Crystal  System  Functional  Remark  ν̃_harm [cm-1]
α-cristobalite SiO$_2$(101) surface with 4.9 single silanol groups per nm²  band of the Hf-O stretch of O bonded to Al and Hf (mixed with the Al-O stretch of O bonded to Al and Hf; one mode per cell) at the reacting site after the step Al-O-H* + HfCl4 → Al-O-HfCl3* + HCl (earlier: AlMe3 monomer binds at O-H and loses Me as CH4, then H2O replaces the grafted group's Me with OH, releasing CH4 (twice)), slab model with a cell area of 1.6 nm²  PBEsol  such values missed their lab check in r2SCAN+rVV10; the product may have lower forms  926